{"compound": "(010) SnGeO4 surface", "space_group": "P2_12_12", "system": "7.7 Å slab", "method": "PBE+D3(BJ)", "electron affinity χ [eV]": 6.0}
{"compound": "wurtzite ZnSe", "space_group": "P63mc", "system": "(10-10) surface, 3.4 Å film", "method": "PBEsol", "electron affinity χ [eV]": 3.4, "lab value": "ZnSe (cubic, F-43m): electron affinity 4.09 eV"}
{"compound": "(110) fluorite-type strontium dichloride surface", "space_group": "Fm-3m", "system": "17.1 Å slab", "method": "r²SCAN", "electron affinity χ [eV]": 1.1}
{"compound": "cotunnite-type CaH2", "space_group": "Pnma", "system": "(010) surface, 5.3 Å film", "method": "r²SCAN", "electron affinity χ [eV]": 0.8}
{"compound": "BiSbSeTe2", "system": "sheet", "method": "PBEsol", "remark": "doubtful", "electron affinity χ [eV]": 4.5}
{"compound": "yttrium tribromide", "space_group": "C2/m", "system": "2D slab, 1 layer thick", "method": "LDA", "electron affinity χ [eV]": 3.8}
{"compound": "(100) Ga5AsSb4 surface", "space_group": "I-4m2", "system": "8.7 Å slab", "method": "revPBE", "electron affinity χ [eV]": 3.8}
{"compound": "orthorhombic tridymite (silicon(IV) oxide)", "space_group": "C222_1", "system": "(110) surface plane, 4.4 Å slab", "method": "LDA", "electron affinity χ [eV]": 2.6, "lab value": "SiO2 (amorphous): electron affinity 0.9 eV (300 K, approximate)"}
{"compound": "BiSbSe3", "system": "2D slab", "method": "HSE06", "remark": "doubtful", "electron affinity χ [eV]": 5.0}
{"compound": "(111) cuprite-type disilver oxide surface", "system": "11.1 Å slab", "method": "PBE", "electron affinity χ [eV]": 4.7}
{"compound": "(100) monoclinic GaAlO3 surface", "system": "17.5 Å slab", "method": "PBE", "electron affinity χ [eV]": 3.6}
{"compound": "MoSeTe", "space_group": "P3m1", "system": "2D slab, 2-layer-thick film", "method": "HSE06@PBE", "electron affinity χ [eV]": 3.2}
{"compound": "(010) Al2GaAs3 surface", "space_group": "Imm2", "system": "18.3 Å slab", "method": "PBEsol", "electron affinity χ [eV]": 4.3}
{"compound": "(11-20) Mg2CdZnS4 surface", "space_group": "R-3m", "system": "9.2 Å slab", "method": "LAK", "electron affinity χ [eV]": 4.0}
{"compound": "MgSiO3", "space_group": "C2/m", "system": "(100) surface, 12.3 Å film", "method": "PBEsol", "electron affinity χ [eV]": 3.2}
{"compound": "CdZn3O4", "space_group": "P3m1", "system": "(11-20) surface, 8.2 Å film", "method": "PBE+D3", "electron affinity χ [eV]": 4.8}
{"compound": "MoSTe", "space_group": "Cm", "system": "2D slab, 1 layer thick", "method": "LDA", "remark": "doubtful", "electron affinity χ [eV]": 4.2}
{"compound": "SrBiS2F", "space_group": "P4/nmm", "system": "2D slab, 2-layer-thick film", "method": "r²SCAN+D3(BJ)", "electron affinity χ [eV]": 4.4}
{"compound": "2H-tungsten(IV) telluride", "system": "2D slab, 3-layer-thick film", "method": "HSE06@PBE", "electron affinity χ [eV]": 3.4}
{"compound": "PbSnSTe", "space_group": "R3m", "system": "(11-20) surface, 8.6 Å film", "method": "SCAN", "electron affinity χ [eV]": 3.6}
{"compound": "(100) HPbOBr surface", "space_group": "Pnma", "system": "7.3 Å slab", "method": "LDA", "electron affinity χ [eV]": 4.0}
{"compound": "(100) Ge2Si3 surface", "space_group": "C2/m", "system": "H-terminated 9.8 Å slab", "method": "PBE", "electron affinity χ [eV]": 3.4}
{"compound": "(11-20) AlBN2 surface", "space_group": "P3m1", "system": "10.0 Å slab", "method": "LDA", "electron affinity χ [eV]": 2.7}
{"compound": "(11-20) Sn2GeSi surface", "space_group": "R3m", "system": "H-terminated 4.2 Å slab", "method": "r²SCAN", "electron affinity χ [eV]": 3.2}